Cs3Tb2DyS6 (C2/m), V_Dy / r2SCAN+rVV10 with HSE06 band edges (remark: further charges may be stable) / unpaired electron count excluding 4f shells at charge +3: 0.00 / unpaired electron count excluding 4f shells at charge +1: 0.00 / unpaired electron count excluding 4f shells at charge -2: 1 / unpaired electron count excluding 4f shells at charge -3: 0.00
CdGaAsS (R3m), S_As / HSE06 / trap level E_t − E_v (+1/0): 1.39 eV / trap depth E_c − E_t (+1/0): 0.00 eV
Na2Sb4O7 (C2/c), F_O, site 8f at 0.14 0.14 0.49, in the growth that favours it most / r2SCAN with HSE06 band edges / formation energy (E_F = E_g/2): 0.76 eV
Al2Ge2O7 (C2/c), O vacancy, site 4e at 0 0.67 0.25, in the growth that favours it most / r2SCAN with HSE06 band edges / formation energy at the VBM for charge state +2: -3.87 eV / formation energy at the VBM for charge state 0: 0.62 eV / formation energy at the VBM for charge state -1: 5.71 eV / formation energy at the VBM for charge state -2: 11.50 eV